Computed values

formula & theory & distance to the closest Ru atom at the transition state for the easiest surface hop [Å] & saddle-point height over the outermost atom of the clean surface, lowest-energy hopping path [Å] & q_Bader at the saddle point of the easiest hop [e] & adatom spin moment magnitude (Hirshfeld) at the lowest-barrier hopping saddle point [μ_B] \\
\hline
a single Si adatom on Ru(0001) & r2SCAN+rVV10 & 2.29 & 1.79 & 0.56 & 0.00 \\